Compound, Space group, Case, Functional, Remark, Result
aqueous cleavage of the Si-F bond of Si(OSiH3)2(OH)-F (a cluster model of fluorinated SiO2) by water, -, "associative pathway in pure water, 3 extra explicit H2O", r2SCAN-D4/SMD//B3LYP-D4, this method missed its lab check; the change with temperature is unreliable, "log10 of the Eyring rate per bond in s⁻¹ (80 °C, in pure water) 3.2; log10 of the Eyring rate per bond in s⁻¹ (160 °C, in pure water) 3.2"
"m-HfO2(-111) surface with mixed hydroxylation, 2.3 bridging and 2.3 terminal OH per nm²", -, "reaction O-Hf(NMe2)3* → O-HfH(NMe2)2* + MeN=CH2 (β-hydride elimination; following O-H* + Hf(NMe2)4 → O-Hf(NMe2)3* + HNMe2; the grafted Hf is bonded to two O of the surface), 1.31 nm² supercell", transition-state theory on rev-vdW-DF2//r2SCAN+rVV10, not checked against measurements; the products lie above the transition state; the saddle may be that of another motion, log10 of the rate constant of crossing the barrier in s⁻¹ (100 °C) -11.7; log10 of the rate constant of crossing the barrier in s⁻¹ (200 °C) -6.6; log10 of the rate constant of crossing the barrier in s⁻¹ (300 °C) -3.3; log10 of the rate constant of crossing the barrier in s⁻¹ (400 °C) -0.9
amorphous Si3N4 with 4.3 NH2 and 4.3 NH per nm², -, "reaction N-H* + MoO2Cl2 → N-MoO2Cl* + HCl at a full inhibitor layer of acetic acid (bound by AcOH + NH2* → C2H3O2* + NH3; 4.3 per nm²), 1.16 nm² cell", HSE06-D3(BJ)//r2SCAN+rVV10, not checked against measurements; its edge-sharing tetrahedra may be unusually reactive; one patch of a glass that a learned potential made; the slab has a lower form, transition-state energy (relative to the separated reactants) 0.39 eV; activation barrier (from the adsorbed state) 1.51 eV; reaction energy (from the separated reactants to the adsorbed products) -0.37 eV; reaction energy (from the separated reactants to the separated products) -0.05 eV
exchange reaction AlH(CH3)2(g) + Si2H6(g) → AlH2(CH3)(g) + CH3SiH2SiH3(g), -, -, transition-state theory with Eckart tunneling on ωB97M-V//ωB97X-D3(BJ), not checked against measurements, "log10 of the reaction probability per collision (100 °C, high-pressure limit) -18.6; log10 of the reaction probability per collision (200 °C, high-pressure limit) -15.8; log10 of the reaction probability per collision (300 °C, high-pressure limit) -14.1; log10 of the reaction probability per collision (400 °C, high-pressure limit) -12.8"
iridium, "Fm-3m, cubic", Pt at a substitutional site, LAK + defect scattering theory, spin-orbit coupling would change it, residual resistivity in the dilute limit 0.766 μΩ cm per at.%
NaCl-type scandium phosphide, -, -, rev-vdW-DF2, -, shortest P-Sc distance 2.645 Å
"thermal ALD of Ni2Si on Ni-terminated δ-Ni2Si(100) (axes b < a < c) from Ni(iPr-dad)2, then SiCl4, then H2", -, "doses: 10 Pa for 2 s then 100 Pa for 10 s then 100 Pa for 10 s, with 5 s purges, iPr-dad: 1,4-diisopropyl-1,4-diazabutadiene", a mean-field microkinetic model on optB88-vdW//rev-vdW-DF2 (worse than guessing on published processes), "this model missed its lab check; growth from the precursor alone may be false; the model has no sink for the precursor's carbon, so any that stays limits growth; no sign that the precursor is stable", highest temperature of the ALD window (scanned from 50 to 400 °C) 250 °C
neutral C atom interacting with a neutral Cu atom in vacuum, -, most stable electronic state found within the spin-unrestricted approach, scalar-relativistic r2SCAN, -, net number of unpaired spins (1.5 Å apart) 3